Simulation summary

## AuCu3 in P63/mmc
mBEEF results
formation energy: -0.07 eV/atom
measured: AuCu3 (L12, Pm-3m): formation enthalpy -26.8 kJ/mol

## Al3P2Bi in P-4m2
r2SCAN meta-GGA results
lowest optical phonon at the zone centre (negative if imaginary): 35.53 cm⁻¹
mean lattice thermal conductivity at 300 K: 15.97 W/(m K)
lattice thermal conductivity across the c axis at 300 K: 21.17 W/(m K)
lattice thermal conductivity along the c axis at 300 K: 5.568 W/(m K)
mean lattice thermal conductivity at 300 K with a single isotope of each element: 15.97 W/(m K)

## LiMgN3O6 in #160
SevenNet-0 (machine-learned potential) results
formation energy: -0.89 eV/atom

## AlBNP in #156
DFT-LDA results
computed band gap: 1.07 eV

## CaPdP in #194
DFT (PBEsol) results
resistivity times mean free path, ρλ (in the basal plane): 9.697 10⁻¹⁶ Ω m²
resistivity times mean free path, ρλ (along c): 35.36 10⁻¹⁶ Ω m²
Poisson's ratio (Hill average): 0.325
longitudinal speed of sound in a polycrystal: 5.172 km/s
transverse speed of sound in a polycrystal: 2.632 km/s
elastic Debye temperature: 326.6 K

## TaNi in #129
r2SCAN meta-GGA results
density: 13.96 g/cm³
mean distance to the nearest neighbour: 2.571 Å
lattice constant a: 3.139 Å
lattice constant c: 5.785 Å
mean distance from the Ni site to its 14 nearest neighbours: 2.785 Å

## BaNbNiAs2 in I-4m2
r2SCAN meta-GGA results
resistivity times mean free path, ρλ (along c): 30.77 10⁻¹⁶ Ω m²

## Hf2W3CN4 in #156
WC results
density of states within about 0.2 eV of the Fermi level: 0.355 states/eV per atom